Calculated properties

PoHgSe2 (space group C2/m), nanosheet, 4 ML
functional: HSE06+D3
mean distance to the closest neighbouring atom: 2.589 Å
thickness t measured between outermost atomic centres: 14.31 Å
average interlayer distance d: 3.892 Å

SnN2 (space group Pa-3), (001) surface, 10.2 Å film
functional: HSE
mean distance to the closest neighbouring atom: 1.690 Å
z_max − z_min of the slab's atomic positions: 8.522 Å
minimum interatomic distance: 1.458 Å

(11-20)-oriented BaPd2Au surface (space group R-3m), d_slab = 6.9 Å
functional: r²SCAN
mean distance to the closest neighbouring atom: 2.763 Å
z_max − z_min of the slab's atomic positions: 4.770 Å
minimum interatomic distance: 2.672 Å

(100)-oriented Sc6BiSe3 surface (space group P21/m), d_slab = 10.0 Å
functional: r²SCAN
mean distance to the closest neighbouring atom: 2.699 Å
z_max − z_min of the slab's atomic positions: 8.698 Å
minimum interatomic distance: 2.577 Å

(100)-oriented BaMgAgGe2 surface (space group I-4m2), d_slab = 6.8 Å
functional: r²SCAN
mean distance to the closest neighbouring atom: 2.755 Å
z_max − z_min of the slab's atomic positions: 4.856 Å
minimum interatomic distance: 2.449 Å

(100)-oriented ScSbTe surface (space group I4/mmm), d_slab = 10.3 Å
functional: r²SCAN
mean distance to the closest neighbouring atom: 2.938 Å
z_max − z_min of the slab's atomic positions: 8.960 Å
minimum interatomic distance: 2.848 Å

(110)-oriented Co2Cu5 surface (space group I4/mmm), d_slab = 8.8 Å
functional: r²SCAN
mean distance to the closest neighbouring atom: 2.463 Å
z_max − z_min of the slab's atomic positions: 7.080 Å
minimum interatomic distance: 2.392 Å

(110)-oriented RuPtNi3Al5 surface (space group P4mm), d_slab = 6.3 Å
functional: r²SCAN
mean distance to the closest neighbouring atom: 2.478 Å
z_max − z_min of the slab's atomic positions: 4.446 Å
minimum interatomic distance: 2.359 Å

(110)-oriented V2WRh surface (space group P4/mmm), d_slab = 4.3 Å
functional: r²SCAN
mean distance to the closest neighbouring atom: 2.470 Å
z_max − z_min of the slab's atomic positions: 1.989 Å
minimum interatomic distance: 2.465 Å

TiPd2Sn, (110)-cut slab, t ≈ 9 Å, outermost Pd atoms replaced with Ni
functional: GGA-PBEsol
mean distance to the closest neighbouring atom: 2.559 Å
thickness t measured between outermost atomic centres: 7.103 Å
minimum distance d_min from a substitution site to any atom in the rest of the slab: 2.470 Å

(100)-oriented Ta10W surface (space group C2/m), d_slab = 5.8 Å
functional: r²SCAN
mean distance to the closest neighbouring atom: 2.685 Å
z_max − z_min of the slab's atomic positions: 5.024 Å
minimum interatomic distance: 2.605 Å

Ba4IrCuZn2 (space group P-6m2), (11-20) surface, 11.1 Å film
functional: r²SCAN
mean distance to the closest neighbouring atom: 2.844 Å
z_max − z_min of the slab's atomic positions: 9.168 Å
minimum interatomic distance: 2.443 Å

(100)-oriented CaCoPdGe2 surface (space group I-4m2), d_slab = 4.1 Å
functional: GGA-PBEsol
mean distance to the closest neighbouring atom: 2.455 Å
z_max − z_min of the slab's atomic positions: 2.863 Å
minimum interatomic distance: 2.326 Å

CaPd4In2, (100)-cut slab, approximately 12 Å thick, indexed in the ordered unit cell, with Ba on the outermost Ca sites
functional: GGA-PBEsol
mean distance to the closest neighbouring atom: 2.685 Å
thickness t measured between outermost atomic centres: 11.52 Å
minimum distance d_min from a substitution site to any atom in the rest of the slab: 3.028 Å

(10-10)-oriented Ta5Mo surface (space group P-3m1), d_slab = 4.0 Å
functional: r²SCAN
mean distance to the closest neighbouring atom: 2.612 Å
z_max − z_min of the slab's atomic positions: 2.527 Å
minimum interatomic distance: 2.528 Å

(110)-oriented Mg2ZnN2 surface (space group I4/mmm), d_slab = 11.1 Å
functional: HSE
mean distance to the closest neighbouring atom: 1.955 Å
z_max − z_min of the slab's atomic positions: 9.316 Å
minimum interatomic distance: 1.824 Å

(010)-oriented TaNbN surface (space group P21/m), d_slab = 9.3 Å
functional: r²SCAN
mean distance to the closest neighbouring atom: 2.105 Å
z_max − z_min of the slab's atomic positions: 7.696 Å
minimum interatomic distance: 2.024 Å

SrTe (space group P63/mmc), (10-10) surface, 11.9 Å film
functional: HSE
mean distance to the closest neighbouring atom: 3.287 Å
z_max − z_min of the slab's atomic positions: 10.38 Å
minimum interatomic distance: 3.241 Å

(11-20)-oriented KBiSeTe surface (space group R3m), d_slab = 6.6 Å
functional: HSE
mean distance to the closest neighbouring atom: 2.892 Å
z_max − z_min of the slab's atomic positions: 4.937 Å
minimum interatomic distance: 2.562 Å

BaPt2In (space group P63/mmc), (10-10) surface, 8.0 Å film
functional: r²SCAN
mean distance to the closest neighbouring atom: 2.780 Å
z_max − z_min of the slab's atomic positions: 6.427 Å
minimum interatomic distance: 2.624 Å

MoFePtNi, (100) film, about 7 Å thick, with Mn for the outermost Fe
functional: GGA-PBEsol
mean distance to the closest neighbouring atom: 2.516 Å
thickness t measured between outermost atomic centres: 5.776 Å
minimum distance d_min from a substitution site to any atom in the rest of the slab: 2.645 Å

MgSc2Au4In (space group R-3m), (11-20) surface, 11.7 Å film
functional: r²SCAN
mean distance to the closest neighbouring atom: 2.816 Å
z_max − z_min of the slab's atomic positions: 9.678 Å
minimum interatomic distance: 2.760 Å

(110)-oriented Fr2KYBr6 surface (space group Fm-3m), d_slab = 8.2 Å
functional: HSE
mean distance to the closest neighbouring atom: 3.014 Å
z_max − z_min of the slab's atomic positions: 7.288 Å
minimum interatomic distance: 2.717 Å

CuSn2, (001) film, about 12 Å thick, with Sb for the outermost Sn
functional: GGA-PBEsol
mean distance to the closest neighbouring atom: 2.650 Å
thickness t measured between outermost atomic centres: 9.844 Å
minimum distance d_min from a substitution site to any atom in the rest of the slab: 2.613 Å

Ti3Ru4Al, (100)-cut slab, thickness ≈ 9 Å, indexed as {110} in the underlying cubic cell, Ir substituted for the outermost Al
functional: GGA-PBEsol
mean distance to the closest neighbouring atom: 2.545 Å
thickness t measured between outermost atomic centres: 6.559 Å
minimum distance d_min from a substitution site to any atom in the rest of the slab: 2.595 Å

(001)-oriented La3Ni2Si3 surface (space group Cmcm), d_slab = 7.6 Å
functional: r²SCAN
mean distance to the closest neighbouring atom: 2.611 Å
z_max − z_min of the slab's atomic positions: 5.752 Å
minimum interatomic distance: 2.348 Å

(001)-oriented YNiGe2 surface (space group Cmcm), d_slab = 6.2 Å
functional: r²SCAN
mean distance to the closest neighbouring atom: 2.523 Å
z_max − z_min of the slab's atomic positions: 4.419 Å
minimum interatomic distance: 2.312 Å

MoReSe4 (space group Cm), nanosheet, 1-layer slab
functional: r²SCAN+D3(BJ)
mean distance to the closest neighbouring atom: 2.508 Å
thickness t measured between outermost atomic centres: 3.539 Å
cell parameter a: 3.235 Å
cell parameter along the b axis: 5.767 Å

Mn4FePtNi4, (110)-cut slab, approximately 9 Å thick, indexed in the ordered unit cell, with Co on the outermost Mn sites
functional: GGA-PBEsol
mean distance to the closest neighbouring atom: 2.412 Å
thickness t measured between outermost atomic centres: 7.851 Å
minimum distance d_min from a substitution site to any atom in the rest of the slab: 2.332 Å

(001)-oriented Ca2W2N5 surface (space group C2/m), d_slab = 5.7 Å
functional: r²SCAN
mean distance to the closest neighbouring atom: 1.990 Å
z_max − z_min of the slab's atomic positions: 4.376 Å
minimum interatomic distance: 1.754 Å

(101)-oriented SrCa2Zn3 surface (space group P4/mmm), d_slab = 10.5 Å
functional: r²SCAN
mean distance to the closest neighbouring atom: 3.008 Å
z_max − z_min of the slab's atomic positions: 9.245 Å
minimum interatomic distance: 2.534 Å

(100)-oriented TiVN surface (space group P4/nmm), d_slab = 4.5 Å
functional: r²SCAN
mean distance to the closest neighbouring atom: 1.959 Å
z_max − z_min of the slab's atomic positions: 2.942 Å
minimum interatomic distance: 1.866 Å